Q: What does rev-vdW-DF2//r2SCAN+rVV10 give for the reaction O-H* + O-SiH2(NHtBu)* → (O)2SiH2* + tBuNH2 (later ligand exchange; following O-H* + SiH2(NHtBu)2 → O-SiH2(NHtBu)* + tBuNH2; the grafted Si is bonded to one O of the surface) on hydroxylated α-Al2O3(0001) surface (15.3 bridging OH nm⁻²) (periodic surface cell, 1.37 nm²) (remark: r2SCAN+rVV10 missed its lab check on barriers; a higher saddle may lie on the way)?
A: The activation energy barrier (Ea) is 0.79 eV.

Task: estimate the RPBE ΔSCF on r2SCAN+rVV10 geometries result for a surface W atom (bonded to 10 W, and to N and Hf of the adsorbate; 0.1 Å above the adsorbate-free surface's top heavy atom) beside the adsorbed product of the step Hf(NMe2)4 → Hf(NMe2)3* + NMe2* on pristine W(110) (coverage = 0.88/nm2) (remark: its lab check passed, but had no case like this; the product may have lower forms).
Answer: W 4f7/2 XPS peak position on a Fermi-referenced binding-energy scale calibrated with one measured line 31.32 eV and W 4f7/2 BE shift from the substrate signal -0.07 eV

Task: estimate the HSE06 on r2SCAN geometries result for C in Fd-3m, #227 (uniaxial tension along [111] superimposed on a constant hydrostatic pressure of 8 GPa, other stress components relaxed, stress and strain relative to the hydrostatic state) (remark: on a coarse k-mesh that may miss the band edges).
Answer: Eg at the highest stress reached with r2SCAN 1.45 eV

Q: What does r²SCAN give for interstitial N (N_i) in corundum-type Ga2O3 (remark: the spin is unsure; a lower state may be missing)?
A: The local magnetic moment on the N atom in charge state 0, within its PAW sphere is 0.34 μ_B.

Q: What does r²SCAN give for an O atom (bonded to 2 In, 1 Ga and 1 Zn; 2.54 Å from the defect) at an O vacancy (charge 0; the missing O was bonded to 3 In and 1 Ga; nearest metals In at 1.4 Å, Ga at 2.1 Å, In at 2.3 Å, In at 2.6 Å and Zn at 3.3 Å) in a-InGaZnO (In:Ga:Zn = 3:2:1) (remark: not checked against measurements; a learned potential made the glass; it may ionize in a larger cell; with the core hole its sign may differ)?
A: The O 1s binding energy shift in the initial-state approximation, relative to the O mean in the pristine film is -0.17 eV and the ΔEB(O 1s, initial state) with respect to the same site in the defect-free cell is 0.22 eV.

Task: estimate the B3LYP-D4/C-PCM result for the first transition state in the aqueous oxidation of the Si-Si bond of SiH(SiH3)2-SiH3 (a cluster model of silicon) by HO2⁻ (3 further explicit waters, etchant at 1 mol/L, multistep oxidation; at this point: Si-O forms).
Answer: distance between the central Si and the leaving Si 2.343 angstrom and magnitude of the imaginary frequency ν‡ 62 cm-1

Q: What does transition-state theory on ωB97M-V//PBE0-D3(BJ) give for the gas-phase reaction SiMe(NMe2)3 + NH3 → SiMe(NH2)(NMe2)2 + HNMe2 (remark: not checked against measurements; the barrier from the reactants' complex may be much higher)?
A: The log10 of the pseudo-first-order rate constant in s⁻¹ at 100 Pa of co-reactant and 200 °C is -15.6, the log10 of the pseudo-first-order rate constant in s⁻¹ at 100 Pa of co-reactant and 300 °C is -12.5 and the log10 of the pseudo-first-order rate constant in s⁻¹ at 100 Pa of co-reactant and 400 °C is -10.3.

Task: estimate the rev-vdW-DF2 result for the reaction Rh(acac)(cod)* → Rh(cod)* + acac* on Rh(111) precovered with 3.8 NH per nm² (1.57 nm² cell, acac: acetylacetonate, cod: 1,5-cyclooctadiene) (remark: DFT didn't follow the whole path).
Answer: Rh-O bond length in the transition state (breaking bond) 2.37 angstrom, imaginary frequency of the transition state (magnitude, rigid slab) 60 cm-1, transition-state net Bader charge of the adsorbate -0.53 e and ZPE correction to the forward barrier -0.05 eV